Simulation summary

[DFT (r2SCAN)] argutite (GeO₂), +2% isotropic strain within the (110) plane: calculated minimum direct band gap = 1.879 eV; vs measured: unstrained GeO2 (rutile, P42/mnm): band gap 4.6 eV
[DFT (r2SCAN)] Ag2ZnSnS4 (I-42m), +0.5% biaxial strain in the (110) plane: volume = 23.0 Å³/atom
[DFT (r2SCAN)] trigonal B1 Ga1 P2 (P3m1), +1.6% isotropic strain within the (101̄0) plane: lattice parameter c = 6.015 Å, volumetric mass density = 3.658 g/cm^3, ⟨dNN⟩ = 2.094 Å, shortest P–neighbor distance in the first coordination shell = 2.002 Å, maximum distance from P to its first-shell neighbors = 2.378 Å, (101̄0) out-of-plane strain = -0.622 %
[DFT-PBEsol] tetragonal Ge1 Sc2 Si2 (P4/mbm): volume = 17.4 Å³/atom
[DFT-PBEsol] tetragonal Mg1 S3 Zn2 (I4̄m2), at p = 2 GPa: volume = 19.8 Å³/atom
[hybrid DFT (HSE06)] NbPt (P4/mmm): ΔEf = -0.77 eV per atom
[DFT-PBEsol] tetragonal In2 Pd1 Zr1 (P4/mmm): lowest zone-center optical phonon frequency (negative if imaginary) = 102.3 cm-1, phonon-limited basal-plane resistivity at room temperature = 14.59 uOhm cm, 300 K lattice-scattering resistivity along c = 14.15 uOhm cm, electron-phonon mass enhancement parameter λ = 0.272, average distance an electron travels between collisions at room temperature = 10.71 nm
[hybrid DFT (HSE06)] tetragonal Co2 Ge1 Si1 V2 (P4̄m2): calculated energy gap = 1.52 eV
[GFN1-xTB (tight binding)] rhombohedral C3 Mo1 N1 Ti3 (R3m): volume = 9.9 Å³/atom
[DFT-PBEsol] NbZnIn2 (P4/mmm): calculated energy gap = 0.00 eV
[PET-OMat-S (machine-learned potential)] tetragonal Sc1 Sn1 Zn2 (P4/mmm): ΔEf = -0.38 eV per atom
[DFT-PBEsol] CoNiSn4 (P4/mmm): density of states N(E) averaged over approximately EF ± 0.2 eV = 0.398 states/eV per atom, modulus of rigidity (Hill average) = 46.02 GPa, E_VRH = 120.0 GPa, elastic stiffness constant C11 = 159.2 GPa, elastic stiffness constant C12 = 80.31 GPa, elastic stiffness constant C13 = 65.16 GPa